Simulation summary

Within r2SCAN+rVV10//rev-vdW-DF2, Co(iPr-dad)2 adsorbed on Co/Si-terminated CoSi(100) precovered with 14.1 Si per nm² (1.56 nm² cell, iPr-dad: 1,4-diisopropyl-1,4-diazabutadiene) (remark: the same calculation in rev-vdW-DF2 missed its lab check on clean surfaces; the surface itself rearranges; the energy of spin polarization is rev-vdW-DF2's; the slab's lower magnetic state isn't used) is found to have a ΔE_ads (negative for stable adsorption) of -1.53 eV and a ΔE_ads relative to the clean surface (positive = weaker adsorption) of 0.59 eV.
The Ge_Si-P_Si associate in β-trisilicon tetranitride (charge 0, spin 1/2, about C1 symmetry, nucleus: Si with 4 N at 1.66 to 1.74 Å, 2.99 Å from the atom with the most spin) was studied in r2SCAN on HSE06 geometries (remark: this charge is never the stable one), where its site spin magnetisation (Voronoi-cell integration) equals 0.027 electrons.
Within rev-vdW-DF2, CH3OH(ads) on Ir(111) precovered with cyclopentadienyl (Cp) groups at 1.9 per nm² (1.61 nm² cell) (remark: the layer has a lower arrangement that the search missed) is found to have a net Bader charge of the adsorbate of -0.07 e, a work-function difference between the surface with and without the adsorbate of 0.12 eV and a maximum harmonic vibrational wavenumber of the adsorbate of 3318 cm^-1.
Within BEEF-vdW + harmonic transition-state theory on rescaled rev-vdW-DF2 geometries and vibrations, Cl in-diffusion at Si/Ti-terminated Ti5Si3(0001) (2.1 Cl atoms/nm², from its most stable site on the surface to that up to 2.15 Å deep) (remark: not checked against measurements) is found to have a log₁₀[k(200 °C)/s⁻¹] of -31.5, a log₁₀[k(300 °C)/s⁻¹] of -23.8 and a log₁₀[k(400 °C)/s⁻¹] of -18.5.
Within r2SCAN+rVV10//rev-vdW-DF2, SiHI2 on CoSi2(111) with Si termination and an Cl precoverage of 9.0 per nm² (1.12 nm² cell) (remark: the same calculation in rev-vdW-DF2 missed its lab check on clean surfaces; an adsorbed state may be short-lived; may include a further rebuilding of the surface) is found to have a ΔE_ads relative to the clean surface (positive = weaker adsorption) of 2.10 eV.
Within r2SCAN on HSE06 geometries, B on C's site next to B on Si's site in 3C-SiC (space group F-43m) (3C polytype, charge -1, spin 1/2, about C3v symmetry, nucleus: B with 3 C at 1.70 Å, part of the defect, 2.06 Å from the atom with the most spin) (remark: in a test radical the isotropic part was over 25% off the all-electron value) is found to have an a_iso(¹¹B) of 23.6 MHz and an A_dip(¹¹B) (A∥ = A_iso + 2A_dip) of 17.9 MHz.
Within r2SCAN meta-GGA, an O atom (bonded to 2 In and 1 Zn; 3.79 Å from the defect) at interstitial H (charge -1; as a hydroxyl; nearest metals Zn at 2.5 Å, Zn at 2.6 Å, Zn at 2.7 Å, Zn at 2.7 Å and In at 2.9 Å) in non-crystalline In-Zn oxide of metal composition In:Zn = 1:3 (remark: not checked against measurements; a learned potential made the glass; it may ionize in a larger cell; metals trap two of the electrons, and in HSE06 such forms are almost never as stable as charge +1; includes a lasting rearrangement of the glass; without the cell's charged background, about 0.2 eV higher per unit of positive charge; with the core hole its sign may differ) is found to have an O 1s binding energy shift in the initial-state approximation, relative to the O mean in the pristine film of -0.28 eV and a defect-induced initial-state shift in the O 1s binding energy of the same atom of 0.00 eV.
Within r2SCAN+rVV10, Hf/1H-WSe2 free-standing monolayer with a four-Se vacancy cluster made of two adjacent empty columns (one Hf atom) (remark: not checked against measurements; leaving the opening costs more) is found to have a trans-sheet penetration energy barrier measured from the as-landed position of 1.41 eV.
Within RPBE + harmonic transition-state theory on rescaled r2SCAN geometries and vibrations, F interstitial migration in niobium(IV) carbide (space group No. 225) (at rest F takes a site of C and pushes that atom out) (remark: not checked against measurements; one saddle of the network is mostly a move of host atoms, with an assumed prefactor; most of the impurity would be trapped at vacancies, so a measured diffusivity would be lower) is found to have a common logarithm of the diffusion constant in m² s⁻¹ at 100 °C of -37.3, a common logarithm of the diffusion constant in m² s⁻¹ at 400 °C of -24.4, a common logarithm of the diffusion constant in m² s⁻¹ at 800 °C of -18.4, an Arrhenius activation energy Ea of diffusion at 400 °C of 2.13 eV and a log10 of the diffusion pre-exponential factor D0 (m²/s) at 400 °C of -8.4.
An O atom (neighbours In at 2.04 Å (which has 6 O), In at 2.09 Å (6 O), In at 2.09 Å (5 O)) in non-crystalline In-Zn oxide of metal composition In:Zn = 5:1 (defect-free, quenched sample 5, 1 eV broadening, energy scale calibrated to ZnO's measured peak) was studied in r2SCAN with half a core hole (remark: not checked against measurements; a learned potential made the glass), where its absolute height of the 1st of 4 peaks in the oxygen K-edge absorption spectrum equals 0.99 Mb, its oxygen K-edge photoabsorption cross section at peak 2 of 4 equals 0.79 Mb, its O K-edge XAS peak height (absolute cross section, 3rd of 4 peaks) equals 0.86 Mb and its absolute height of the 4th of 4 oxygen K-edge XAS peaks equals 0.62 Mb.
A Hf atom (bonded to 3 N and 5 C, and to O of the surface) of intact adsorbed HfCp(NMe2)3 on clean hexagonal La2O3(0001) (coverage 0.83 per nm²) was studied in r2SCAN ΔSCF on r2SCAN+rVV10 geometries (remark: not checked against measurements; a little less sure, as it converged slowly; less sure for a transition metal in a compound), where its ΔBE(Hf 4f7/2) relative to Hf bonded to 3 N and 5 C in HfCp(NMe2)3(g) equals 0.05 eV and its final-state (screening) part of the Hf 4f7/2 shift (relative to Hf bonded to 3 N and 5 C in gaseous HfCp(NMe2)3) equals -1.01 eV.
Within r2SCAN+rVV10, a free-standing (0001) La2O3 slab (hexagonal, P-3m1) comprising 6 cation layers (indexed on a 3.9 × 3.9 × 6.1 Å cell, 2×2 cell, bare, doped with 1 Y for La per 53 Å² cell, dopants in the outermost cation layer) (remark: not checked against measurements) is found to have a solution energy (taking up bixbyite Y2O3 and giving off hexagonal La2O3) of 0.637 eV per Y and a vacuum-level offset of the doped film minus that of the undoped film (dopant-side face relative to the opposite face) of -0.12 eV.
Within ωB97X-D3(BJ), gaseous ZrCl3(hmds)⁻ (doublet, anion of: (bis(trimethylsilyl)amido)trichlorozirconium) is found to have a ZPE of 6.335 eV.
Within rev-vdW-DF2//r2SCAN+rVV10, the etch step *OH + *OH → *O + H2O(g) (H2O forming from OH and a neighbouring OH; once the site has reacted with 2 HF) on unterminated a-Al2O3 slab (at a site with one O that starts bonded to H at 0.97, Al at 1.86 and Al at 1.87 Å, whose 0.97 Å bond breaks, 1.11 nm² cell) (remark: not checked against measurements; one patch of a glass that a learned potential made; the initial surface may have a lower form) is found to have a reaction energy for infinitely separated products of 1.75 eV and a ΔE (adsorbed products, before desorption) of 1.22 eV.
Within HSE06 hybrid DFT, the Al_Zr-Ga_Zr associate in monoclinic zirconium oxide (charge -1, spin 1/2, about C1 symmetry, nucleus: Al with 6 O at 1.88 to 2.04 Å, part of the defect, 1.94 Å from the atom with the most spin) (remark: this charge is never the stable one; the isotropic part lacks core polarization) is found to have an isotropic hyperfine parameter a for ²⁷Al of -23.6 MHz and an axial part b of the aluminum-27 hyperfine interaction (A∥ = A_iso + 2b) of 1.08 MHz.
Within ωB97X-D3(BJ) (ωB97X-V for some structures), MoO(CH3)2Cl2 + Al(CH3)3 → MoO(CH3)3Cl + Al(CH3)2Cl (gas-phase ligand exchange) is found to have an entropy change from separated reactants to the transition state on the singlet potential energy surface at 298 K and 1 bar of -205.2 J/(mol K) and a vibrational zero-point component of Δ‡H on the singlet PES referenced to the separated reactants of 7.3 kJ/mol.
Within r2SCAN on HSE06 geometries, the N_Si-Se_Si associate in diamond cubic elemental silicon (charge 0, spin 1/2, about C3v symmetry, nucleus: Si with 4 Si at 2.35 to 2.37 Å, 3.75 Å from the atom with the most spin, mean of 6 alike) (remark: the cell is far too small for this state; sensitive to the k-mesh) is found to have a site spin magnetisation (Voronoi-cell integration) of 0.010 electrons.
Within r2SCAN+rVV10//rev-vdW-DF2, atomic N adlayer on Al/Ru-terminated RuAl(110) (1.01 nm² cell) (remark: not checked against measurements; lies above a mixture of thinner and denser layers in rev-vdW-DF2; the slab's lower magnetic state isn't used) is found to have an average formation energy per adsorbate at a coverage of 8.9 nm⁻², relative to gas-phase N2 of -0.44 eV and an average formation energy per adsorbate at a coverage of 9.9 nm⁻², relative to gas-phase N2 of -0.25 eV.
Within TASK on r2SCAN+rVV10 geometries, an MFM capacitor at V = 0 (film: Pca21 Hf0.5Zr0.5O2 (111), both electrodes: Ru (0001)) (6 cation planes thick, ordered alloy, hcp Ru strained to fit the film, abrupt single-domain model, polarization counted from cubic fluorite, with Zr in place of all the outermost cations at its top interface) (remark: not checked against measurements) is found to have an interface-averaged electron Schottky barrier in the up-polarized state minus that in the down-polarized state of 0.04 eV.
A Si atom (bonded to H and 3 C) of intact adsorbed SiHMe3 on bare monoclinic-phase HfO2 (-111) substrate (coverage 0.76 per nm²) was studied in r2SCAN ΔSCF on r2SCAN+rVV10 geometries (remark: not checked against measurements), where its core-level Si 2p3/2 binding-energy shift (relative to Si bonded to H and 3 C in gaseous SiHMe3) equals 0.06 eV, its initial-state part of the Si 2p3/2 shift (relative to Si bonded to H and 3 C in gaseous SiHMe3) equals 1.32 eV and its final-state (screening) part of the Si 2p3/2 shift (relative to Si bonded to H and 3 C in gaseous SiHMe3) equals -1.26 eV.
Within rev-vdW-DF2//r2SCAN+rVV10, the reaction O(surface) + 2 HBr(g) → 2 Br(surface) + H2O(g) on initially bare bixbyite Y2O3(111) surface after replacement of 0.5 O/nm² with Br (2 Br per O replaced) (1.94 nm² cell) (remark: not checked against measurements) is found to have a coverage-averaged reaction energy, 0 → this coverage of -3.60 eV.
Within rev-vdW-DF2, the reaction Si2H6* → 2 SiH3* on Ni/Si-terminated NiSi(010) (axes b < a < c) (remark: this method missed its lab check; an adsorbate has partly split) is found to have an ETS − EIS, with the adsorbed reactant as initial state of 0.42 eV.
Mo(CH2CHCH2)Cp(CO)2 adsorbed on Mo(110) precovered with 9.1 O per nm² (1.75 nm² cell) was studied in RPBE//rev-vdW-DF2 (remark: the same calculation in rev-vdW-DF2 missed its lab check on clean surfaces; it may split as it lands), where its ΔE_ads relative to the clean surface (positive = weaker adsorption) equals 2.22 eV.
Within harmonic transition-state theory on optB88-vdW//rev-vdW-DF2, the reaction Al(CH3CH(CH2)CH3)* → Al* + CH3CH(CH2)CH3* on Al-terminated D023-ZrAl3(110) (remark: the same calculation in rev-vdW-DF2 missed its lab check on barriers) is found to have a log10 k_fwd (s⁻¹) at 200 °C of 3.5, a log10 k_fwd (s⁻¹) at 300 °C of 5.1, a log10 k_fwd (s⁻¹) at 400 °C of 6.2 and a log10(k_rev/s⁻¹) at 300 °C, per site at unit coverages of 5.3.
a 2-atom Zn nanocluster on a single-layer 1T-HfS2 nanosheet (lowest heaped or upright form) was studied in r2SCAN+rVV10, where its shortest Zn-Zn distance in the cluster equals 2.45 Å, its minimum distance to surface S atoms equals 2.43 Å, its sum of the Bader charges of the cluster atoms equals 0.79 e, its net Hirshfeld spin moment of the cluster equals 0.6 μ_B and its adhesion energy of the cluster to the support, without cluster relaxation energy (positive = attractive) equals 0.88 eV.
Within r2SCAN+rVV10, perovskite SrZrO3 with 1 Ga substituting for Zr and 1 H interstitial per 8 formula units (lowest arrangement found, stress-free, space group P1, pseudocubic axes a ≤ b ≤ c) (remark: not checked against measurements; the cell is polar, so this may be a frozen ferroelectric's response; includes local shifts around the defects) is found to have an ionic polarization calculated from formal charges of 1.1 μC/cm2.
Within r2SCAN meta-GGA, Si substituting for Ga near the a-SiO2/a-InGaZnO4 interface (1.8 Å into the amorphous InGaZnO4 from interface 2, at a site bonded to 5 O, Fermi level at the VBM of amorphous InGaZnO4, against Si and α-Ga) (remark: one site in one model; not converged with the cell's size; not checked against measurements) is found to have an E_form(q = +1) of -3.14 eV.
An O atom (bonded to 1 In and 2 Zn; to 1 In and 3 Zn without the defect; 3.22 Å from the defect) at an O vacancy with one H 3.8 Å away (charge -1; as H on metal; the missing O was bonded to 1 Ga and 2 Zn; the metals nearest to the vacant site are In at 1.6 Å, In at 1.8 Å, Zn at 1.9 Å, Zn at 3.5 Å and In at 3.6 Å) in amorphous In-Ga-Zn-O (In:Ga:Zn = 5:1:3) was studied in LAK on r2SCAN geometries (remark: such values missed their lab check; a learned potential made the glass; it may ionize in a larger cell; metals trap two of the electrons, and in HSE06 such forms are almost never as stable as charge +1; the sign means little, as η is near 1), where its ¹⁷O C_Q equals 4.17 MHz.
Within r2SCAN meta-GGA, ordered P-for-Ru substitution (1 per 16 Ru sites) in ruthenium metal (space group No. 194) (neutral Ru15P cell of symmetry Pm, in tension along [0001], other stresses relaxed) (remark: run without spin, though a magnetic state lies lower at the highest stress; the cell distorts with no load, and only one orientation of that was followed) is found to have a separation of the neighboring ruthenium atoms pulled apart most under tensile loading to 10% strain of 3.094 Å, a separation of the neighboring ruthenium atoms pulled apart most under tensile loading to 10.6% strain of 3.120 Å, a separation of the neighboring ruthenium atoms pulled apart most under tensile loading to 11.2% strain of 3.146 Å and a separation of the neighboring ruthenium atoms pulled apart most under tensile loading to 12.5% strain of 3.194 Å.
Dissolved Sb in TaSi2 (space group P6222) (rich limits set by the pure elements or spontaneous vacancies, ignoring other compounds) was studied in RPBE on r2SCAN geometries (remark: not checked against measurements), where its equilibrium Ea for interstitial diffusion from the ground-state site, Ta-rich equals 6.77 eV and its equilibrium Ea for interstitial diffusion from the ground-state site, Si-rich equals 6.11 eV.
Within HSE06 on r2SCAN geometries, an O atom (bonded to 3 Ga; 3.56 Å from the defect) at interstitial H (charge +1; as a hydroxyl; nearest metals Ga at 2.5 Å, Ga at 2.5 Å, Ga at 2.8 Å, Zn at 3.1 Å and Zn at 3.3 Å) in amorphous Ga-Zn oxide (Ga:Zn = 5:1) (remark: such values missed their lab check; a learned potential made the glass) is found to have a ¹⁷O C_Q of 6.43 MHz.
the third intermediate in the aqueous cleavage of the Si-Si bond of SiF2-Si on an edge of a ten-atom cage cut from silicon and capped with H, as on a (100) face (a cluster model of silicon) by water (helped by NH3) (3 further explicit waters, etchant at 1 mol/L, associative path; at this point: with the bond broken and a new group on the center) was studied in B3LYP-D4/C-PCM, where its Si–Si distance to the leaving group equals 4.152 Å, its Si–O bond distance (new bond) equals 1.627 Å and its ∠(new ligand–central atom–leaving group) equals 43 °.